Calculated properties

When a neutral Tl vacancy in RbTlAt4 (space group I4mm) is calculated with r²SCAN+rVV10, the change in net spin moment caused by a single vacancy is 0.00 μB.
We ran r²SCAN on a neutral vacancy on the O sublattice in rhombohedral MnTi₃O₆ (space group No. 148) and found that its change in net spin moment caused by a single vacancy is 0.43 μB.
When a neutral O vacancy in Ag2Pd2O7 (space group Fd-3m) is calculated with r²SCAN, the change in net spin moment caused by a single vacancy is 3.27 μB.
When a neutral Ga vacancy in Ni2PtGa (space group I-4m2) is calculated with r²SCAN, the change in net spin moment caused by a single vacancy is 2.1 μB.
We ran r²SCAN on a neutral vacancy on the O sublattice in triclinic Ca₂PbZrO₆ (space group No. 2) and found that its change in net spin moment caused by a single vacancy is 0.00 μB.
When a neutral vacancy on the In sublattice in orthorhombic InSn₂Bi (space group No. 59) is calculated with r²SCAN+rVV10, the change in net spin moment caused by a single vacancy is 0.00 μB.
When a neutral vacancy on the O sublattice in monoclinic Gd₂Pd₂O₇ (space group No. 4) is calculated with r²SCAN, the change in net spin moment caused by a single vacancy is 0.00 μB.
We ran r²SCAN on a neutral Se vacancy in Pt2GaGeSe8 (space group P2/m) and found that its change in net spin moment caused by a single vacancy is 0.00 μB.
When a neutral vacancy on the Pd sublattice in cubic PdPtIn₂ (space group No. 225) is calculated with r²SCAN, the change in net spin moment caused by a single vacancy is 0.00 μB.
When a neutral vacancy on the Pt sublattice in rhombohedral Mg₂₄Pt₁₆Zn₉ (space group No. 160) is calculated with GGA-PBEsol, the change in net spin moment caused by a single vacancy is 0.00 μB.
We ran r²SCAN on a neutral S vacancy in LiSr3GaAs2S2 (space group P2/m) and found that its change in net spin moment caused by a single vacancy is 0.00 μB.
We ran r²SCAN on a neutral Cu vacancy in La4CuAu2As8 (space group P1) and found that its change in net spin moment caused by a single vacancy is 0.00 μB.